Computed values

We ran HSE06 on the point defect Bi_Se in Ag2BeGeSe4 (I-4, tetragonal) (1 in 16) and found that its substitution energy is 2.2 eV.
We ran OFR2 on a (001) film of TiPt4 (about 14 Å thick (on the ordered crystal's own axes), with Au for the outermost Pt) and found that its vacuum work function is 5.2 eV.
We ran PBEsol+DMFT on NiHf6Se2 (P31m, trigonal) and found that its highest long-lived on-site d-electron moment in the paramagnetic (PM) phase is 0.070 μ_B and its max. d-shell μ_inst is 1.067 μ_B.
When a substitutional vanadium impurity at the Al site in Al2Ti5C3 MAX phase (1 in 8) is calculated with r²SCAN, the density of states N(E) averaged over approximately EF ± 0.4 eV is 0.400 states/eV per atom, the spin polarization ratio near the Fermi energy is 1.55 %, the total spin magnetic moment of the cell is 2.793 μ_B and the largest local spin magnetic moment μ_spin is 2.248 μ_B.
When CaCs2ICl3 (Immm, orthorhombic) is calculated with HSE06 (remark: doubtful: the cell and its end members may not have kept one structure), the enthalpy of mixing ΔH_mix from the I4/mmm end members Cs2CaI4 and Cs2CaCl4 is 54.50 meV per atom.
We ran HSE06 on HgCd2S2Se (010) (Imm2, orthorhombic) (6.3 Å film) and found that its E_vac − E_VBM is 6.1 eV.
We ran HSE06 on the (110) surface of VPd2Ag (P4/mmm) (9.8 Å film) and found that its density of states N(E) averaged over approximately EF ± 0.2 eV is 0.546 states/eV per atom.
We ran MVS on the point defect Ru_Bi (site 2 of 2) in Bi2SrO4 (C2/m, monoclinic) (1 in 8) (remark: doubtful) and found that its theoretical width of the largest electronic gap close to EF is 0.918 eV.
We ran vdW-DF2 on VTi2O6 (P4_2/mnm, tetragonal) and found that its theoretical width of the largest electronic gap close to EF is 1.063 eV and its theoretical gap between the highest occupied and lowest unoccupied levels is 0.000 eV.
When high-temperature barium metasilicate is calculated with r²SCAN, the average volume per atom is 16 Å^3/atom.
We ran HSE06 on the point defect Te_S (next to 1 Cu, 1 Mn and 2 Zr) in ZrMnCuS4 (Imma, orthorhombic) (1 in 16) (remark: doubtful: it includes the strain energy of another functional's geometry) and found that its substitution energy is 1.0 eV.
When the neutral point defect V_Mg in TiScMgS4 (Imma, orthorhombic) (28-atom cell) is calculated with HISS, the total spin magnetic moment of the cell is 2 μ_B and the largest local spin magnetic moment μ_spin is 0.504 μ_B.